Calculated properties

At the HSE06 level, a neutral As-on-In antisite (next to 1 As and 3 P) in In2PAs (Pca21) (32-atom cell, from the pure elements) (remark: doubtful: it includes the strain energy of another functional's geometry) shows a formation energy E_f of 1.38 eV.
At the optB88-vdW level, neutral antisite molybdenum on the osmium sublattice in cubic AlLiMoOs (No. 216) (relative to the pure elements, supercell of 32 atoms) (remark: doubtful: it includes the strain energy of another functional's geometry) shows a formation energy E_f of 1.84 eV.
According to PBEsol, a neutral missing hafnium atom (site 1 of 2) in tetragonal Hf₂N₄NbTi (No. 119) (relative to the pure elements, supercell of 32 atoms) has a formation energy E_f of 2.85 eV.
According to optB88-vdW, a neutral missing strontium atom in tetragonal Ir₄Sb₃SnSr₂ (No. 115) (relative to the pure elements, supercell of 30 atoms) (remark: doubtful: it includes the strain energy of another functional's geometry) has a formation energy E_f of 3.28 eV.
According to LAK, a neutral missing arsenic atom (next to 3 Al and 1 Ga) in rhombohedral AlAs₄GaIn₂ (No. 160) (relative to the pure elements, supercell of 32 atoms) (remark: doubtful: it includes the strain energy of another functional's geometry) has a formation energy E_f of 4.09 eV.
According to r²SCAN+SOC, a neutral missing platinum atom (site 3 of 4) in monoclinic Pt₄Si₄Ti₃Zr (No. 6) (relative to the pure elements, supercell of 24 atoms) (remark: doubtful: it includes the strain energy of another functional's geometry) has a formation energy E_f of 3.06 eV.
According to r²SCAN+SOC, a neutral missing lanthanum atom (next to 1 As, 2 Bi and 3 Te) in triclinic AsBi₂La₆Te₃ (No. 2) (relative to the pure elements, supercell of 36 atoms) (remark: doubtful: it includes the strain energy of another functional's geometry) has a formation energy E_f of 2.71 eV.
At the r2SCAN level, a neutral missing arsenic atom (site 1 of 5) in monoclinic Al₂As₅Ga₆P₃ (No. 6) (relative to the pure elements, supercell of 32 atoms) shows a formation energy E_f of 3.55 eV.
According to r2SCAN, a neutral missing molybdenum atom in cubic HfMo₂ (No. 227) (in the hafnium-rich limit, using a cell of 24 atoms) has a formation energy E_f of 3.32 eV.
At the r2SCAN level, a neutral missing zinc atom in rhombohedral Ga₅Zn₃ (No. 166) (in the gallium-rich limit, using a cell of 32 atoms) shows a formation energy E_f of 0.39 eV.
At the r²SCAN+rVV10 level, neutral antisite nickel on the molybdenum sublattice (6-fold site) in monoclinic Mo₉NiSi₆ (No. 5) (relative to the pure elements, supercell of 32 atoms) shows a formation energy E_f of -0.81 eV.
According to LDA, a neutral S vacancy (site 1 of 2) in K2CdSnS4 (C2) (32-atom cell, from the pure elements) (remark: doubtful: it includes the strain energy of another functional's geometry) has a formation energy E_f of 1.94 eV.